First-principles data

niobium arsenide (I41md), (001) in-plane biaxial strain of +2.4%, no out-of-plane cell relaxation / CHGNet 0.3.0 (machine-learned potential) / strain-induced change in total energy: 17.82 meV per atom / avg. in-plane stress (+ = tension): 5.879 GPa
Zn3SSeTe (P3m1), (11-20) in-plane biaxial strain of +3%, no out-of-plane cell relaxation / SevenNet-l3i5 (machine-learned potential) / strain-induced change in total energy: 15.91 meV per atom / avg. in-plane stress (+ = tension): 3.278 GPa
tetragonal perovskite barium titanate, +1.6% (100) biaxial strain / PBE+U (remark: doubtful) / strain-induced change in total energy: 5.396 meV per atom / avg. in-plane stress (+ = tension): 3.760 GPa
β-gallium oxide (C2/m), +4.5% [100] uniaxial strain, lateral dimensions fixed / PBEsol / strain-induced change in total energy: 13.33 meV per atom / σ_uniaxial (tensile > 0): 8.985 GPa
InGaSSe (R3m), +3% [11-20] uniaxial strain, lateral dimensions fixed / MACE-MPA-0+D3(BJ) (machine-learned potential) / strain-induced change in total energy: 5.886 meV per atom / σ_uniaxial (tensile > 0): 2.327 GPa
hexagonal dinickel phosphide, -3.6% [0001] uniaxial strain, lateral dimensions fixed / r2SCAN (remark: doubtful) / strain-induced change in total energy: 12.12 meV per atom
Hf2Si3C5 (P3m1), +2% biaxial strain in the (11-20) plane / PET-OMAD-S+D3(BJ) (machine-learned potential) / strain-induced change in total energy: 12.23 meV per atom / avg. in-plane stress (+ = tension): 7.758 GPa
CuAu-ordered GaAlAs2 (P-4m2), +1.5% uniaxial strain along [100] / MACE-MPA-0 (machine-learned potential) / strain-induced change in total energy: 1.537 meV per atom / σ_uniaxial (tensile > 0): 1.381 GPa
hcp copper (P63/mmc), (0001) in-plane biaxial strain of +1.6%, no out-of-plane cell relaxation / SevenNet-0 (machine-learned potential) / strain-induced change in total energy: 5.615 meV per atom / avg. in-plane stress (+ = tension): 4.578 GPa
CsCl-type lithium auride (Pm-3m), (111) in-plane biaxial strain of +3%, no out-of-plane cell relaxation / r2SCAN (remark: doubtful) / strain-induced change in total energy: 7.502 meV per atom
kesterite-type Cu2HgSnSe4, (001) in-plane biaxial strain of +2%, no out-of-plane cell relaxation / PBE / strain-induced change in total energy: 6.453 meV per atom / avg. in-plane stress (+ = tension): 2.027 GPa
Na2Sb2TeSe3 (Pm), -3% (001) biaxial strain / PBE+D3(BJ) / strain-induced change in total energy: 12.05 meV per atom / avg. in-plane stress (+ = tension): -2.517 GPa
wurtzite SiGe (P63mc), +2.4% biaxial strain in the (11-20) plane, other dimensions held / LAK / strain-induced change in total energy: 15.19 meV per atom / avg. in-plane stress (+ = tension): 4.391 GPa
Yb2SO (P4/mmm), +2% (001) biaxial strain / PBEsol (remark: 4f levels left out) / strain-induced change in total energy: 9.313 meV per atom / avg. in-plane stress (+ = tension): 4.127 GPa
SiO2 (P6222), +1.2% biaxial strain in the (0001) plane / non-SCC DFTB (tight binding) / strain-induced change in total energy: 1.620 meV per atom / avg. in-plane stress (+ = tension): 1.660 GPa
CSi7 (R3), -1.5% uniaxial strain parallel to [11-20] / MACE-MPA-0 (machine-learned potential) / strain-induced change in total energy: 0.840 meV per atom / σ_uniaxial (tensile > 0): -1.129 GPa
CrMoN2 (P3m1), -0.5% biaxial strain in the (0001) plane / PET-OMat-S (machine-learned potential) / strain-induced change in total energy: 0.855 meV per atom / avg. in-plane stress (+ = tension): -3.110 GPa
In3PAsSb (Imm2), +0.75% (100) biaxial strain / PET-MAD-S 1.6 (machine-learned potential) / strain-induced change in total energy: 1.040 meV per atom / avg. in-plane stress (+ = tension): 0.745 GPa
β-TaNO, -1.2% uniaxial strain parallel to [001] / CHGNet 0.3.0 (machine-learned potential) / strain-induced change in total energy: 1.074 meV per atom / σ_uniaxial (tensile > 0): -2.734 GPa
Hf2ZrNbO8 (Amm2), +1% (010) biaxial strain / PBEsol / strain-induced change in total energy: 1.711 meV per atom / avg. in-plane stress (+ = tension): 2.873 GPa
corundum-type indium sulfide, +2.4% (0001) biaxial strain / BLYP / strain-induced change in total energy: 10.08 meV per atom / avg. in-plane stress (+ = tension): 2.611 GPa
In4As3Sb (Cm), +0.8% uniaxial strain parallel to [100] / PBEsol / strain-induced change in total energy: 0.461 meV per atom / σ_uniaxial (tensile > 0): 0.626 GPa
InGa3AlN5 (Cm), +3% uniaxial strain along [100], other dimensions held / PBE / strain-induced change in total energy: 10.94 meV per atom / σ_uniaxial (tensile > 0): 9.478 GPa
Co5Ni (P2/m), +0.75% (001) biaxial strain / CHGNet 0.3.0 (machine-learned potential) / strain-induced change in total energy: 0.925 meV per atom / avg. in-plane stress (+ = tension): 1.969 GPa
hexagonal yttrium oxide (P-3m1), +1% (11-20) biaxial strain / MS2 / strain-induced change in total energy: 1.496 meV per atom / avg. in-plane stress (+ = tension): 2.015 GPa
TaTi4C5 (R-3m), -1.5% (0001) biaxial strain / GFN1-xTB (tight binding) / strain-induced change in total energy: 7.127 meV per atom / avg. in-plane stress (+ = tension): -8.458 GPa
Hg6S2SeTe3 (Cm), -1% (001) biaxial strain / LDA / strain-induced change in total energy: 1.158 meV per atom / avg. in-plane stress (+ = tension): -0.611 GPa
alpha-HgI2 (P42/nmc), -2.4% biaxial strain in the (001) plane / PET-OMAD-S+D3(BJ) (machine-learned potential) / strain-induced change in total energy: 2.527 meV per atom / avg. in-plane stress (+ = tension): -0.468 GPa
La2Ru3Fe3Si4 (P2/m), -1% uniaxial strain along [010] / MACE-MPA-0 (machine-learned potential) / strain-induced change in total energy: 0.464 meV per atom / σ_uniaxial (tensile > 0): -0.876 GPa
HfSnS2Se2, sheet, uniaxial ΔL/L_0 = -1% along the in-plane direction orthogonal to a shortest lattice vector / PBE / strain-induced change in total energy: 0.679 meV per atom / in-plane uniaxial stress (+ tensile, − compressive): -0.534 N/m
Ge11Si (Cm), +1% (010) biaxial strain / PBEsol / strain-induced change in total energy: 2.116 meV per atom / avg. in-plane stress (+ = tension): 1.464 GPa
Ta2VC3 (I4/mmm), +0.75% (001) biaxial strain / PET-OMat-S (machine-learned potential) / strain-induced change in total energy: 2.544 meV per atom / avg. in-plane stress (+ = tension): 5.013 GPa